With r²SCAN, we obtain for Mg3V2O8 in Cmce a largest eigenvalue of κ_lat (r2SCAN, phonon BTE, T = 300 K) of 10.59 W m⁻¹ K⁻¹ and a lattice thermal conductivity enhancement on isotopic purification at 300 K (r2SCAN) of 0.5 %. With r²SCAN, we obtain for GaSbO4 in Cmmm a largest eigenvalue of κ_lat (r2SCAN, phonon BTE, T = 300 K) of 44.16 W m⁻¹ K⁻¹. Calculations on CuCdGaS3 in Cm with r²SCAN yield a largest eigenvalue of κ_lat (r2SCAN, phonon BTE, T = 300 K) of 7.25 W m⁻¹ K⁻¹. With r²SCAN, we obtain for HgBe4Te4 in R3m (temperature: 300) a largest eigenvalue of κ_lat (r2SCAN, phonon BTE, T = 300 K) of 17.10 W m⁻¹ K⁻¹, a mean κ_lat at 300 K with no phonon–isotope scattering (r2SCAN phonon BTE) of 14.95 W m⁻¹ K⁻¹, a 4ph scattering rate Γ_4ph normalised by the total rate for heat-carrying modes at 300 K (BTE with r2SCAN force constants) of 16.6 %, a phonon mean free path at 50% cumulative lattice thermal conductivity at 300 K (BTE, r2SCAN) of 56.1 nm, a κL along a at 300 K (BTE, r2SCAN) of 17.10 W m⁻¹ K⁻¹ and a b-axis lattice thermal conductivity at 300 K from the Boltzmann transport equation with r2SCAN of 17.10 W m⁻¹ K⁻¹.